DFT results

Formula, Space group, System, Theory, Remark, Result
reaction Rh(MeCp)(chd)* + H* → Rh(chd)* + MeCpH* on Rh(111) precovered with 10.2 H per nm², -, "1.57 nm² cell, MeCpH: 1-methylcyclopentadiene, chd: 1,3-cyclohexadiene", harmonic transition-state theory on optB88-vdW//rev-vdW-DF2, "the same calculation in rev-vdW-DF2 missed its lab check on clean surfaces' barriers; the path may rise further; the barrier may be too low, as DFT didn't follow the whole path; only an estimate, as no saddle converged; may be too fast, as any rise to the separated fragments isn't counted", "log10 of the forward rate constant in s⁻¹ (200 °C, per site at unit coverages) 6.4; log10 of the forward rate constant in s⁻¹ (300 °C, per site at unit coverages) 7.5; log10 of the forward rate constant in s⁻¹ (400 °C, per site at unit coverages) 8.2"
amorphous 2:3:1 indium-gallium-zinc oxide, -, "O atom (neighbours Ga at 1.87 Å (which has 4 O), Zn at 1.89 Å (4 O), In at 2.15 Å (6 O), In at 2.20 Å (6 O); 3.97 Å from the defect) at an O vacancy (charge 0; the missing O was bonded to 1 In and 2 Ga; nearest metals In at 1.3 Å, Ga at 1.8 Å, Ga at 2.4 Å, In at 3.3 Å and Zn at 3.5 Å)", r2SCAN ΔSCF, not checked against measurements; a learned potential made the glass, core-level O 1s binding-energy shift (relative to its element's mean in the defect-free film) 0.31 eV
hydroxylated (0001) surface of α-Al2O3 at a bridging OH coverage of 15.3 nm⁻², -, "band of the O-H stretch of weakly hydrogen-bonded OH bonded to two Al (one mode per cell) at the reacting site after the step O-H* + Hf(MeCp)2Me(OMe) → O-Hf(MeCp)2(OMe)* + CH4, cell area 1.4 nm²", DFT-PBEsol, the product may have lower forms, mean length of the stretching bonds 0.974 Å
"(Na, Sc)-codoped w-ZnO with Na on 8.33% and Sc on 8.33% of cation sites", -, "zero stress, one Zn40Na4Sc4O48 SQS supercell, coherent switching path through the planar layered-hexagonal structure", DFT-PBEsol, the same calculation in r2SCAN+rVV10 missed its lab check; real films switch at far lower fields, intrinsic coercive field from the path's steepest slope (forward) 11.7 MV/cm; intrinsic coercive field from the path's steepest slope (backward) 8.8 MV/cm
4H-SiC, P63mc, "Si on C's site next to Ti on Si's site, 4H polytype, charge +3, spin 1/2, on the quasi-cubic site of C and the quasi-cubic site of Si, about Cs symmetry, nucleus: Si with 4 C at 1.88 to 1.91 Å, 5.08 Å from the atom with the most spin, mean of 2 alike", DFT-HSE06, the ground state is unsure; the isotropic part lacks core polarization, principal ²⁹Si hyperfine value (smallest in size) -10.4 MHz; principal ²⁹Si hyperfine value (middle in size) -10.8 MHz; principal ²⁹Si hyperfine value (largest in size) -17.7 MHz
"Si(100)-(2×1), with one H on each dimer atom", -, "reaction Si-H* + Al(acac)3 → Si-Al(acac)2* + Hacac (ligand exchange on a hydrogen-ended surface), 1.18 nm² cell", HSE06-D3(BJ)//r2SCAN+rVV10, not checked against measurements; crowded by its periodic images; includes a rearrangement after desorption, "overall barrier (largest rise from any state to a later one, desorption included) 2.18 eV"
a-Al2O3/a-InGaZnO4 stack, -, Al atom (bonded to 4 O at 1.70 to 1.84 Å; 3.0 Å from the defect's centre; 1.9 Å into the amorphous Al2O3 from the interface) at an O vacancy with added S (charge +2; 0.7 Å into the amorphous InGaZnO4 from the interface) in a stack, PBEsol ΔSCF on HSE06 geometries, atoms' shifts narrowly missed their lab check; one small model of the interface; includes a wider rearrangement of the stack; atoms move off their sites; the frozen core made Al's shifts 12% off in test molecules, core-level Al 2p binding-energy shift (relative to the mean line inside the amorphous Al2O3 without the defect) 0.49 eV; initial-state part of the Al 2p shift (relative to the mean line inside the amorphous Al2O3 without the defect) 0.58 eV; final-state (screening) part of the Al 2p shift (relative to the mean line inside the amorphous Al2O3 without the defect) -0.09 eV
NH2 on Cp-precovered Ir(211) (1.6 Cp/nm²), -, surface cell area 1.82 nm², optB88-vdW//rev-vdW-DF2, the same calculation in rev-vdW-DF2 missed its lab check on clean surfaces; the clean surface's cell may differ in width, change in adsorption energy from the clean surface (positive if weaker) 0.18 eV